P3121 Te(10-10) on F-43m CdS(100) by r²SCAN+rVV10 → work per unit area to separate the interface into two free surfaces 0.39 J/m^2, shortest interatomic distance across the interface 2.84 Å, interface dipole -0.51 eV